{"compound": "MgSbF5", "space_group": "P2_1/c", "system": "(010) slab", "method": "r2SCAN+rVV10", "surface energy [J/m2]": 0.42}
{"compound": "Sr8Hf7VN16", "space_group": "C2/m", "method": "GGA-PBEsol", "shear modulus [GPa]": 121, "Young's modulus [GPa]": 292}
{"compound": "Ho2SiBr2", "space_group": "R-3m", "method": "r2SCAN+D4", "density [g/cm³]": 6.06, "energy above competing phases [meV/atom]": -20}
{"compound": "chalcopyrite MgGeAs2", "method": "r2SCAN meta-GGA", "energy of formation [eV/atom]": -0.36}
{"compound": "Co2Ir", "space_group": "P6_3/mmc", "system": "(0001) slab, slab: large", "method": "RPBE", "adsorption energy of H by RPBE [eV]": -0.423}
{"compound": "Li2HgSiSe4", "space_group": "I-42m", "method": "r2SCANh", "calculated band gap [eV]": 2.19}
{"compound": "NdMg2Ag", "space_group": "Fm-3m", "system": "(210) slab", "method": "r2SCAN meta-GGA", "surface energy [J/m2]": 0.96}
{"compound": "Ca3Zn2Sn3", "space_group": "Cmcm", "system": "(041) slab", "method": "r2SCAN meta-GGA", "surface energy [J/m2]": 0.63}
{"compound": "ordered Ge0.5Si0.5S2", "space_group": "I-4", "system": "(110) slab", "method": "r2SCAN+rVV10", "remark": "on (110), nearest to Ge and S", "energy of H2O's fragments side by side in the try's functional [eV]": -0.45}
{"compound": "LaSm3", "space_group": "P6_3/mmc", "system": "(20-21) slab", "method": "r2SCAN meta-GGA", "surface energy [J/m2]": 0.84}
{"compound": "Ca12RhV7O32", "space_group": "P1", "method": "r2SCAN meta-GGA", "net moment [μB/atom]": 0.00}
{"compound": "Pr2Ti3O8I2", "space_group": "Pbcn", "method": "HSE06 hybrid DFT", "remark": "4f levels left out", "calculated band gap [eV]": 3.15}
{"compound": "Pd5AlTe", "space_group": "P4/mmm", "method": "r2SCAN meta-GGA", "shear modulus [GPa]": 45, "Young's modulus [GPa]": 121}
{"compound": "Ca3La2Zr3S12", "space_group": "P-62m", "system": "(0001) slab", "method": "r2SCAN meta-GGA", "surface energy [J/m2]": 0.87}
{"compound": "SiTe", "space_group": "R-3m", "system": "(0001) slab", "method": "r2SCAN+rVV10", "work function [eV]": 3.88}
{"compound": "AlSe", "space_group": "R3m", "method": "r2SCAN+rVV10", "shear modulus [GPa]": 19, "Young's modulus [GPa]": 47}
{"compound": "Mg2GeSiN4", "space_group": "Pmn21", "system": "(010) surface", "method": "r2SCAN meta-GGA", "surface energy [J/m2]": 1.54}
{"compound": "CuCdGaS3", "space_group": "I-42d", "method": "r2SCAN meta-GGA", "bulk modulus [GPa]": 75}
{"compound": "Sc16Ge15O50(CO6)", "space_group": "R-3m", "method": "r2SCAN meta-GGA", "energy of formation [eV/atom]": -2.67}
{"compound": "Pt2Cu13", "space_group": "P-1", "method": "r2SCAN meta-GGA", "energy of formation [eV/atom]": -0.07}
{"compound": "TeSO4", "space_group": "Cc", "method": "r2SCAN meta-GGA", "electronic permittivity": 3.96, "lowest optical vibration at Γ [cm⁻¹]": 78, "highest vibration at Γ, with the longitudinal shift [cm⁻¹]": 1086}
{"compound": "CsMn2P2", "space_group": "I4/mmm", "system": "(001) surface", "method": "r2SCAN meta-GGA", "surface energy [J/m2]": 0.32}
{"compound": "NiZr4O3(PO4)(P2O7)3", "space_group": "P1", "system": "(010) slab", "method": "r2SCAN meta-GGA", "remark": "may be polar", "surface energy [J/m2]": 0.80}
{"compound": "CoZnSb2", "space_group": "P-3m1", "system": "(0001) surface, no spin", "method": "r2SCAN meta-GGA", "work function [eV]": 4.11}